First-principles data

BaHfO<sub>2</sub>S (P4/mmm) / RPBE / calculated band-gap energy: 2.02 eV
α-lithium aluminate (R-3m), +1% uniaxial strain along [0001], other dimensions held / HSE06@PBE / calculated lowest direct band-gap energy E<sub>dir</sub>: 8.309 eV
Ge<sub>5</sub>C<sub>3</sub> (P-43m) / GFN1-xTB (tight binding) / G<sub>Hill</sub>: 68.82 GPa / Young's modulus E in the Hill approximation: 173.5 GPa / single-crystal elastic constant C11: 193.8 GPa / single-crystal elastic constant C12: 84.06 GPa / single-crystal elastic constant C44: 80.10 GPa
Sn2GeSi (R3m) / DFT (PBE) (remark: doubtful: it includes the strain energy of another functional's geometry) / ΔH<sub>f</sub>: 0.19 eV atom⁻¹